DFT results

compound, symmetry, case, theory, remark, result
reaction SiH3CH3* → CH3* + SiH3* on Ni-terminated δ-Ni2Si(100) (axes b < a < c) precovered with 2.9 PF3 per nm², -, in-plane cell area 1.05 nm², rev-vdW-DF2, "this method missed its lab check on clean surfaces' barriers; it may split as it lands; the barrier may be too high, as the path starts above the reactants' lowest state; the layer rearranges into a higher form than its reference, and a lower one may exist", activation barrier from the adsorbed reactant 1.26 eV
zinc blende ZnTe, -, "carbon-for-zinc substitution (C_Zn), neutral, defect concentration 1 × 10²⁰ cm⁻³", HSE06 (partly with r2SCAN force constants) + T-matrix and Boltzmann transport, "the same calculation in r2SCAN missed its lab check; from a small supercell, whose images affect the defect strongly", lattice thermal conductivity at 300 K (with only the defect's mass change) 16.5 W/(m K); lattice thermal conductivity at 300 K (with only the defect's force-constant change) 9.77 W/(m K)
aqueous-phase reaction between H₂O₂ and Ge(GeH₃)(OGeH₃)₃ forming H₂O and Ge(OGeH₃)₄, -, "in pure water, 1 M undissociated molecules, continuum solvation only", ωB97M-V/SMD//B3LYP-D4, checked against only a few measurements, Gibbs energy of reaction at 25 °C -367.7 kJ/mol; electronic energy of reaction -380.4 kJ/mol
reaction TaCp2* + H* → Ta(Cp)* + CpH* on Si-terminated TaSi2(10-12), -, -, r2SCAN+rVV10//rev-vdW-DF2, "the same calculation in rev-vdW-DF2 missed its lab check; the saddle is only one stage's, and another may be higher; the barrier may be far too high, as the path may not begin at the reactant's lowest pose; DFT didn't follow the whole path", activation barrier from the separately adsorbed reactants 1.23 eV
the transition state of the gas-phase protolysis RhF6 + CH3CH(CH3)OH → Rh(CH3CH(CH3)O)F5 + HF, -, quartet path, ωB97X-D3(BJ), -, H-F distance (forming bond) 0.95 Å; H-F Mayer bond order (forming bond) 0.87
wurtzite AlN, No. 186, "vacancy–gallium defect pair (V_Al–Ga_Al), charge -2, spin 1/2, about Cs symmetry, nucleus: Al with 4 N at 1.88 to 1.90 Å, 4.6 Å from the atom with the most spin, mean of 2 alike", HSE, -, quadrupole coupling eQVzz/h of ²⁷Al 2.16 MHz; field-gradient asymmetry η 0.88; net spin on the atom (in its Voronoi cell) 0.003 electrons; net p spin on the atom (in its PAW sphere) 0.002 electrons; net d spin on the atom (in its PAW sphere) 0.001 electrons
CH₃CH₂CH₂CH₂ on Al/Ru-terminated RuAl(110), -, -, optB88-vdW//rev-vdW-DF2, the same calculation in rev-vdW-DF2 missed its lab check, formation energy (against CH4(g) and H2(g)) 1.92 eV
hydroxylated monoclinic ZrO₂(1̄11) surface (4.5 bridging OH/nm²), -, "C atom (bonded to H and 2 C; one of 4 alike) of intact adsorbed benzotriazole, 0.75 nm⁻² coverage", HSE06 ΔSCF on r2SCAN+rVV10 geometries, "not checked against measurements; at best metastable, as a reacted form is lower; a bond of the surface opens", "core-level C 1s binding-energy shift (relative to C bonded to H and 2 C in gaseous benzotriazole, a mean over 4 such atoms) -0.57 eV"
Cu(Me-amd) adsorbed on Al-terminated θ-CuAl2(001) precovered with 6.2 C2H5 per nm², -, "1.46 nm² cell, Me-amd: N,N'-dimethylacetamidinate", rev-vdW-DF2, "this method missed its lab check on clean surfaces; the surface itself rearranges; the layer rearranges into a higher form than its reference, and a lower one may exist; an adsorbed state may be short-lived; the layer has a lower arrangement that the search missed", change in adsorption energy from the clean surface (positive if weaker) 1.90 eV
zinc-blende InP, F-43m, "O on P's site next to O on P's site, charge +1, spin 1/2, about Cs symmetry, nucleus: P with 4 In at 2.56 to 2.63 Å, 4.46 Å from the atom with the most spin, mean of 2 alike", PBEsol on HSE06 geometries, this charge is never the stable one, net spin on the atom (in its Voronoi cell) 0.019 electrons
"ZrCp(NMe2)3 adsorbed on hydroxylated β-Ga2O3(010), with 5.8 terminal OH and 5.8 bridging OH per nm²", -, "molecular adsorption, coverage 0.73 nm⁻²", rev-vdW-DF2//r2SCAN+rVV10, not checked against measurements, adsorption energy (negative if bound) -1.09 eV
NH-terminated TiN(111) (1 ML of NH on the sites of the next N layer), -, "C atom (in C8H24N4Ta; bonded to 3 H and N; one of 8 alike) of the adsorbed product of the step N-H* + Ta(NMe2)5 → N-Ta(NMe2)4* + HNMe2, 1.08 nm⁻² coverage", r2SCAN on r2SCAN+rVV10 geometries, an idealized termination; the product may have lower forms; the hole is probably overscreened in this small cell, "Bader charge of C (with the core hole, counting its charge) -0.76 e; adsorbate's gain of Bader electrons with the core hole (which overstates the charge transfer) 0.50"
Pb2ZrTiO6, R3m, Re on Zr's site, HSE, -, "distance from the Re atom to its nearest neighbour, O (charge +3) 1.78 Å; displacement of the Re atom from the lattice site (charge +3) 0.17 Å; distance from the Re atom to its nearest neighbour, O (charge +2) 1.76 Å; displacement of the Re atom from the lattice site (charge +2) 0.15 Å; distance from the Re atom to its nearest neighbour, O (charge +1) 1.85 Å; displacement of the Re atom from the lattice site (charge +1) 0.14 Å"
a-InGaZnO (In:Ga:Zn = 1:1:2), -, "Zn atom (bonded to 4 O; 2.73 Å from the defect) at interstitial H (charge -1; as H on metal; nearest metals Ga at 1.6 Å, In at 2.2 Å, Zn at 2.6 Å, Zn at 2.7 Å and Ga at 3.6 Å)", LAK on r2SCAN geometries, such values missed their lab check; a learned potential made the glass; usually not the lowest form at this charge; includes a lasting rearrangement of the glass, quadrupole coupling C_Q of ⁶⁷Zn -11.2 MHz
HfO2/SiO2 on Si0.75Ge0.25(001) strained to Si, -, "added Br atom (bonded to 1 Si at 2.25 Å; 0.5 Å into the amorphous SiO2 from the Si0.75Ge0.25/SiO2 interface at the channel's upper face) at a Si dangling bond (backed by one Ge, one O and one Si) with added Br (charge 0; 0.2 Å into the Si0.75Ge0.25 from the Si0.75Ge0.25/SiO2 interface at the channel's upper face) in a stack", PBEsol ΔSCF on HSE06 geometries, atoms' shifts narrowly missed their lab check; one small model of the interface; the alloy is an ordered stand-in, "core-level Br 3d5/2 binding energy (from the valence band maximum of Si0.75Ge0.25, calibrated to one measured line) 69.22 eV"
amorphous Ga-Zn oxide (Ga:Zn = 2:1), -, "Ga atom (neighbours O at 1.87, 1.92, 1.93, 1.95 and 1.95 Å; nearest metal Ga at 2.89 Å), defect-free, quenched sample 5", r²SCAN, not checked against measurements; a learned potential made the glass, initial-state Ga 1s binding-energy shift (relative to its element's mean in the defect-free film) -0.25 eV
4H-SiC, -, "sodium-for-carbon substitution (Na_C), 4H polytype, C(h) site, +2 charge state, 1 unpaired electron, off-site Na akin to an interstitial adjacent to a vacancy, 1×10^20 cm⁻³ defects, no phonon–carrier scattering", PBEsol (partly with r2SCAN force constants) + T-matrix and Boltzmann transport, "the same calculation in r2SCAN missed its lab check on dopants that give free carriers; leaves out scattering by the defect's spin or reorientation; from a small supercell, whose images affect the defect strongly; rough, as a distortion around the defect is nearly unstable; sensitive to a small gap between the defect's levels", mean phonon-defect scattering rate from the mass change alone (2 THz) 0.013 ns⁻¹; mean phonon-defect scattering rate from the mass change alone (3 THz) 0.067 ns⁻¹; mean phonon-defect scattering rate from the mass change alone (4 THz) 0.23 ns⁻¹; mean phonon-defect scattering rate from the mass change alone (6 THz) 1.5 ns⁻¹; mean phonon-defect scattering rate from the mass change alone (8 THz) 9.0 ns⁻¹; mean phonon-defect scattering rate from the mass change alone (12 THz) 5.5 ns⁻¹
Si(111)–OH at 100% coverage of the Si atop sites, -, "band of the Si-O stretch of OH bonded to Si (4 modes per cell) at the reacting site after the step O-H* + SiMe3(NMe2) → O-SiMe3* + HNMe2, in-plane cell area of 1.2 nm²", GGA-PBEsol, not checked against measurements; an idealized termination; the product may have lower forms, "infrared intensity (per cell, field normal to the surface) 59 km/mol"
TaN, Fm-3m, "free-standing 1.91 nm thick (111) film, 15 atomic layers, both faces Ta-terminated", PBEsol on rescaled r2SCAN geometries, -, density of states at the Fermi level 0.422 states/(eV atom)
molybdenite (MoS₂), No. 194, "rhenium-for-molybdenum substitution (Re_Mo), total magnetization (μB): 0 for q = +1, 1 for q = 0", HSE, -, mass-weighted displacement ΔQ between the charge states (+1/0) 2.41 amu^½ Å; largest displacement of an atom between the charge states (+1/0) 0.13 Å
"loss of one H atom from adsorbed Hf(NH₃)F₂ to the Hf/N-terminated HfN(100) surface, leaving Hf(NH₂)F₂* and H*", -, -, r2SCAN+rVV10//rev-vdW-DF2, "the same calculation in rev-vdW-DF2 missed its lab check; the barrier may be too low, as DFT didn't follow the whole path", activation barrier from the adsorbed reactant 0.56 eV
gas-phase ligand exchange Ti(CH3)Cl3 + Al(N(CH3)2)3 → Ti(N(CH3)2)Cl3 + Al(N(CH3)2)2(CH3), -, -, r2SCAN-D4//ωB97X-D3(BJ), not checked against measurements, reaction enthalpy at 298 K -51.9 kJ/mol
NiAl, Pm-3m, "randomly placed Si atoms on Al sites, 25.0 per 100 lattice sites, or 50% of the Al sites", r2SCAN on PBEsol geometries, -, rough share of the projected density of states at the Fermi level (on Ni) 86 %; rough share of the projected density of states at the Fermi level (on Al) 5 %; rough share of the projected density of states at the Fermi level (on Si) 9 %
cubic BN, No. 216, "interstitial phosphorus atom (Pᵢ), q = +3", HSE06 (partly with r2SCAN force constants) + T-matrix, "not checked against measurements; the defect's scattering is probably a little low; a charged defect's resonance can depend on the cell's size; from a small supercell, whose images affect the defect strongly", "lowest resonant phonon-scattering frequency (sharp or broad, from the scattering phase shifts) 9.6 THz"